DFT results

Compound & Symmetry & Case & Method & Remark & Highest Γ-point phonon frequency [cm^-1] \\
\hline
HfLaRh₂ & P4/mmm & - & LDA & without LO-TO splitting & 176 \\
Ba₂F₂HgTe₂ & P4̄m2 & - & PBE0 & without LO-TO splitting & 243 \\
Cl₂Na & I4/mmm & - & PBEsol & without LO-TO splitting & 438 \\
RhSi₃Sr & I4mm & - & PBEsol & without LO-TO splitting & 350 \\
Cu₄YZn₂ & I4/mmm & +2.25% (001) biaxial strain & LDA & without LO-TO splitting & 323 \\
α-titanium & P6₃/mmc & -1.2% (101̄0) biaxial strain & GFN1-xTB (tight binding) & without LO-TO splitting & 309 \\
BaIn2Ga2 & I4/mmm & +2.4% biaxial strain in the (110) plane & PBEsol & without LO-TO splitting & 195 \\
La₂O₅Se₂Zr₂ & I4/mmm & under 6 GPa & HSE06 & without LO-TO splitting & 879 \\